Calculated properties

DFT (LDA) gives Ta3NbS7Se in P3m1, #156 ((0001)-plane biaxial strain: +1.5%) (remark: doubtful) an average DOS within approximately ±0.4 eV of the Fermi level of 0.671 states/eV per atom.